First-principles data

[r2SCAN+rVV10] wurtzite-derived beryllium silicon nitride, partner: Ag(111): work of adhesion to Ag(111) by r2SCAN+rVV10 = 1.70 J/m²
[r2SCAN+rVV10] TiBeN2 (space group Pna21), partner: Ag(111), face: (1 0 0): work of adhesion to Ag(111) by r2SCAN+rVV10 = 1.40 J/m²
[r2SCAN+rVV10] NaB7C2 (space group P4/mmm), partner: Ag(111): work of adhesion to Ag(111) by r2SCAN+rVV10 = 1.62 J/m², wetting ratio with Ag(111) by r2SCAN+rVV10 = 0.69, energy of the interface with Ag(111) by r2SCAN+rVV10 = 1.53 J/m²
[r2SCAN+rVV10] BeGeN2 (space group P41212): work of adhesion to Ag(111) by r2SCAN+rVV10 = 1.54 J/m², energy of the interface with Ag(111) by r2SCAN+rVV10 = 1.34 J/m², wetting ratio with Ag(111) by r2SCAN+rVV10 = 0.66
[r2SCAN+rVV10] SrGaGeN3 (space group P21), partner: Ag(111): work of adhesion to Ag(111) by r2SCAN+rVV10 = 0.93 J/m²
[r2SCAN+rVV10] BeSrSi2N4 (space group P-62c), partner: Ag(111): work of adhesion to Ag(111) by r2SCAN+rVV10 = 1.04 J/m²